Simulation summary

Task: estimate the one-shot HSE06 on r²SCAN+rVV10 orbitals and geometries result for a freestanding (011)-oriented Hf0.5Zr0.5O2 thin film 8 cation layers thick, cut from the ferroelectric orthorhombic Pca2_1 phase (polar axis along c, alternating Hf and Zr planes, 1 OH⁻ adsorbed on the positive surface and 1 H⁺ on the negative surface per 37 Å² cell) (remark: not checked against measurements; sensitive to the arrangement of H; the k-mesh can miss a band edge).
Answer: ionization potential (IP) on the positive-polarization side 7.78 eV, ionisation energy at the polarisation's negative face 6.53 eV, P+ surface electron affinity 2.62 eV, electron affinity E_vac − EC on the side with negative bound polarization charge 1.37 eV and calculated band gap (counting any surface states) 5.16 eV

Q: What does HSE06 on r²SCAN+rVV10 geometries give for a free-standing (100) film of 7 cation layers cut from monoclinic (P21/c) ZrO2 (bare) (remark: this method missed its lab check; the k-mesh can miss a band edge)?
A: The ionisation energy from the bulk band edge (face with the higher vacuum level) is 8.52 eV and the bulk-referenced IP of the surface with the lower vacuum energy is 8.20 eV.

Task: estimate the r²SCAN+rVV10 result for a free-standing (110) film of 4 cation layers cut from non-polar orthorhombic (Pbcn) HfO2 (indexed on a 4.9 × 5.7 × 5.2 Å cell, with 3 H2O taken up on each face per 39 Å² cell) (remark: not checked against measurements; some molecules are loosely bound and turn easily; sensitive to the arrangement of H; the k-mesh can miss a band edge).
Answer: two-surface average ionization energy (IE) 7.46 eV, electron affinity averaged over both surfaces 1.94 eV and calculated band gap (counting any surface states) 5.52 eV